DFT results

crystal & symmetry & method & result \\
\hline
Zr$_6$CoZn$_2$ & #189 & r2SCAN meta-GGA & mean atoms-in-molecules (AIM) basin volume for Zr 18.6 Å3; mean atoms-in-molecules (AIM) basin volume for Co 20.1 Å3; mean atoms-in-molecules (AIM) basin volume for Zn 22.4 Å3 \\
Ca$_2$NiIrN$_2$ & #47 & r2SCAN meta-GGA & mean atoms-in-molecules (AIM) basin volume for Ca 12.6 Å3; mean atoms-in-molecules (AIM) basin volume for Ni 17.8 Å3; mean atoms-in-molecules (AIM) basin volume for Ir 24.7 Å3; mean atoms-in-molecules (AIM) basin volume for N 13.0 Å3 \\
Ca2Bi2O5 & P21/c & r2SCAN meta-GGA & mean atoms-in-molecules (AIM) basin volume for Ca 12.4 Å3; mean atoms-in-molecules (AIM) basin volume for Bi 20.0 Å3; mean atoms-in-molecules (AIM) basin volume for O 15.4 Å3 \\
BaAu$_2$SnSeS$_3$ & #1 & r²SCAN+rVV10 & mean atoms-in-molecules (AIM) basin volume for Ba 28.4 Å3; mean atoms-in-molecules (AIM) basin volume for Au 26.6 Å3; mean atoms-in-molecules (AIM) basin volume for Sn 18.3 Å3; mean atoms-in-molecules (AIM) basin volume for Se 30.5 Å3; mean atoms-in-molecules (AIM) basin volume for S 27.6 Å3 \\
Ti$_6$RuGa$_3$ & #11 & r2SCAN meta-GGA & mean atoms-in-molecules (AIM) basin volume for Ti 12.0 Å3; mean atoms-in-molecules (AIM) basin volume for Ru 23.1 Å3; mean atoms-in-molecules (AIM) basin volume for Ga 20.3 Å3 \\
Li$_3$Pb$_2$Br$_7$ & #36 & r²SCAN+rVV10 & mean atoms-in-molecules (AIM) basin volume for Li 4.2 Å3; mean atoms-in-molecules (AIM) basin volume for Pb 25.6 Å3; mean atoms-in-molecules (AIM) basin volume for Br 39.3 Å3 \\
Ba$_6$Au$_3$F & #36 & r2SCAN meta-GGA & mean atoms-in-molecules (AIM) basin volume for Ba 36.7 Å3; mean atoms-in-molecules (AIM) basin volume for Au 53.3 Å3; mean atoms-in-molecules (AIM) basin volume for F 17.2 Å3 \\
C$_{18}$H$_{24}$FeN$_{14}$O$_6$ & #148 & r²SCAN+rVV10 & mean atoms-in-molecules (AIM) basin volume for Fe 8.3 Å3; mean atoms-in-molecules (AIM) basin volume for C 10.2 Å3; mean atoms-in-molecules (AIM) basin volume for O 15.7 Å3; mean atoms-in-molecules (AIM) basin volume for N 11.7 Å3; mean atoms-in-molecules (AIM) basin volume for H 5.0 Å3 \\
Zr$_3$Fe$_2$Co & #123 & r2SCAN meta-GGA & mean atoms-in-molecules (AIM) basin volume for Zr 14.5 Å3; mean atoms-in-molecules (AIM) basin volume for Fe 18.3 Å3; mean atoms-in-molecules (AIM) basin volume for Co 18.5 Å3 \\
Sc$_3$CoGa$_2$ & #62 & r2SCAN meta-GGA & mean atoms-in-molecules (AIM) basin volume for Sc 12.6 Å3; mean atoms-in-molecules (AIM) basin volume for Co 19.6 Å3; mean atoms-in-molecules (AIM) basin volume for Ga 27.2 Å3 \\
Sr4Cu3Mn2O4Se4 & C222 & r2SCAN meta-GGA & mean atoms-in-molecules (AIM) basin volume for Sr 16.6 Å3; mean atoms-in-molecules (AIM) basin volume for Cu 14.0 Å3; mean atoms-in-molecules (AIM) basin volume for Mn 10.1 Å3; mean atoms-in-molecules (AIM) basin volume for O 13.2 Å3; mean atoms-in-molecules (AIM) basin volume for Se 28.1 Å3 \\
SrCa$_2$Mg$_3$ & #123 & r2SCAN meta-GGA & mean atoms-in-molecules (AIM) basin volume for Sr 25.3 Å3; mean atoms-in-molecules (AIM) basin volume for Ca 18.6 Å3; mean atoms-in-molecules (AIM) basin volume for Mg 45.6 Å3 \\
Ag$_5$Au$_{12}$Al$_2$ & #71 & r2SCAN meta-GGA & mean atoms-in-molecules (AIM) basin volume for Ag 15.6 Å3; mean atoms-in-molecules (AIM) basin volume for Au 20.1 Å3; mean atoms-in-molecules (AIM) basin volume for Al 6.3 Å3 \\
Ca$_3$PdSn$_3$Ge$_2$ & #189 & r2SCAN meta-GGA & mean atoms-in-molecules (AIM) basin volume for Ca 14.5 Å3; mean atoms-in-molecules (AIM) basin volume for Pd 23.3 Å3; mean atoms-in-molecules (AIM) basin volume for Sn 28.0 Å3; mean atoms-in-molecules (AIM) basin volume for Ge 31.3 Å3 \\
YFe$_2$GeSi & #107 & r2SCAN meta-GGA & mean atoms-in-molecules (AIM) basin volume for Y 14.8 Å3; mean atoms-in-molecules (AIM) basin volume for Fe 13.6 Å3; mean atoms-in-molecules (AIM) basin volume for Ge 20.5 Å3; mean atoms-in-molecules (AIM) basin volume for Si 18.2 Å3 \\
YCu & Cmcm & r2SCAN meta-GGA & mean atoms-in-molecules (AIM) basin volume for Y 17.8 Å3; mean atoms-in-molecules (AIM) basin volume for Cu 25.3 Å3 \\
Zr$_5$ZnBi$_3$ & #193 & r2SCAN meta-GGA & mean atoms-in-molecules (AIM) basin volume for Zr 17.3 Å3; mean atoms-in-molecules (AIM) basin volume for Zn 20.0 Å3; mean atoms-in-molecules (AIM) basin volume for Bi 30.8 Å3 \\
Ca8AuSb5 & I-4 & r²SCAN+rVV10 & mean atoms-in-molecules (AIM) basin volume for Ca 15.3 Å3; mean atoms-in-molecules (AIM) basin volume for Au 42.2 Å3; mean atoms-in-molecules (AIM) basin volume for Sb 49.8 Å3 \\
Fe$_2$MnAl & #99 & r2SCAN meta-GGA & mean atoms-in-molecules (AIM) basin volume for Fe 13.6 Å3; mean atoms-in-molecules (AIM) basin volume for Mn 13.9 Å3; mean atoms-in-molecules (AIM) basin volume for Al 10.1 Å3 \\
Ti5VSe10 & P-1 & r2SCAN meta-GGA & mean atoms-in-molecules (AIM) basin volume for Ti 9.8 Å3; mean atoms-in-molecules (AIM) basin volume for V 11.3 Å3; mean atoms-in-molecules (AIM) basin volume for Se 28.2 Å3 \\
Ti$_9$ZnAl$_2$ & #123 & r2SCAN meta-GGA & mean atoms-in-molecules (AIM) basin volume for Ti 14.6 Å3; mean atoms-in-molecules (AIM) basin volume for Zn 21.7 Å3; mean atoms-in-molecules (AIM) basin volume for Al 22.3 Å3 \\
GaPSe$_4$ & #16 & r²SCAN+rVV10 & mean atoms-in-molecules (AIM) basin volume for Ga 14.2 Å3; mean atoms-in-molecules (AIM) basin volume for P 14.9 Å3; mean atoms-in-molecules (AIM) basin volume for Se 34.8 Å3 \\
Nb$_5$SnB$_2$ & #140 & r2SCAN meta-GGA & mean atoms-in-molecules (AIM) basin volume for Nb 15.4 Å3; mean atoms-in-molecules (AIM) basin volume for Sn 23.0 Å3; mean atoms-in-molecules (AIM) basin volume for B 11.7 Å3 \\
Y$_2$Ru$_3$Al & #194 & r2SCAN meta-GGA & mean atoms-in-molecules (AIM) basin volume for Y 14.8 Å3; mean atoms-in-molecules (AIM) basin volume for Ru 22.8 Å3; mean atoms-in-molecules (AIM) basin volume for Al 10.3 Å3 \\
NbZnGa & #38 & r2SCAN meta-GGA & mean atoms-in-molecules (AIM) basin volume for Nb 16.6 Å3; mean atoms-in-molecules (AIM) basin volume for Zn 13.5 Å3; mean atoms-in-molecules (AIM) basin volume for Ga 14.9 Å3 \\
Ru$_4$AgGa$_5$ & #123 & r2SCAN meta-GGA & mean atoms-in-molecules (AIM) basin volume for Ru 16.4 Å3; mean atoms-in-molecules (AIM) basin volume for Ag 17.4 Å3; mean atoms-in-molecules (AIM) basin volume for Ga 11.5 Å3 \\
La$_2$Pd$_{12}$Si$_7$ & #147 & r2SCAN meta-GGA & mean atoms-in-molecules (AIM) basin volume for La 20.0 Å3; mean atoms-in-molecules (AIM) basin volume for Pd 17.5 Å3; mean atoms-in-molecules (AIM) basin volume for Si 12.8 Å3 \\
Sc$_2$V$_3$Ge$_4$ & #62 & r2SCAN meta-GGA & mean atoms-in-molecules (AIM) basin volume for Sc 11.1 Å3; mean atoms-in-molecules (AIM) basin volume for V 11.7 Å3; mean atoms-in-molecules (AIM) basin volume for Ge 21.7 Å3 \\
Sc$_2$CuGe & #11 & r2SCAN meta-GGA & mean atoms-in-molecules (AIM) basin volume for Sc 12.2 Å3; mean atoms-in-molecules (AIM) basin volume for Cu 21.8 Å3; mean atoms-in-molecules (AIM) basin volume for Ge 27.4 Å3 \\
Co2Mn3Fe(PO4)6 & P1 & r²SCAN+U & mean atoms-in-molecules (AIM) basin volume for Co 10.7 Å3; mean atoms-in-molecules (AIM) basin volume for Mn 6.9 Å3; mean atoms-in-molecules (AIM) basin volume for Fe 7.4 Å3; mean atoms-in-molecules (AIM) basin volume for P 2.8 Å3; mean atoms-in-molecules (AIM) basin volume for O 14.7 Å3 \\
Hf3Pt12Zn & P4/mmm & r2SCAN meta-GGA & mean atoms-in-molecules (AIM) basin volume for Hf 11.3 Å3; mean atoms-in-molecules (AIM) basin volume for Pt 17.3 Å3; mean atoms-in-molecules (AIM) basin volume for Zn 10.2 Å3 \\
Sr$_3$LaRhO$_6$ & #167 & r2SCAN meta-GGA & mean atoms-in-molecules (AIM) basin volume for Sr 16.4 Å3; mean atoms-in-molecules (AIM) basin volume for La 18.9 Å3; mean atoms-in-molecules (AIM) basin volume for Rh 11.6 Å3; mean atoms-in-molecules (AIM) basin volume for O 13.9 Å3 \\